| Formula | Space group | System | Method | Remark | Result |
|---|---|---|---|---|---|
| BaVO2(AsO4) | P21/c | (001) surface, ending in O over BaV, from the bulk band edges | r2SCAN meta-GGA | - | ionization potential 7.53 eV |
| chalcopyrite CdSnAs2 | - | Cd_Sn defect, under the most favorable growth conditions for the defect | r²SCAN+rVV10 with HSE06 band edges | further charges may be stable | formation energy (charge -1, Fermi level at VBM) 1.49 eV; formation energy (charge -2, Fermi level at VBM) 1.64 eV |
| Zn2TeSe | P-4m2 | Te on Zn's site | r²SCAN+rVV10 with HSE06 band edges | - | no-phonon line energy for electron trapping by the defect in charge state +1 1.42 eV; E_rel (e⁻ capture at q = +1) 0.53 eV; ⟨ħω⟩ (e⁻ capture, initial q = +1) 15 meV; classical electron capture barrier ΔEb (initial charge +1) 0.38 eV; emission peak energy for radiative electron capture in charge state +1 0.89 eV; emission FWHM at 300 K for electron capture in charge state +1 0.39 eV |
| olivine-type NaYGeO4(010) slab | - | outermost layer half a plane of Na, subsurface O | r2SCAN meta-GGA | - | surface formation energy 0.97 J/m² |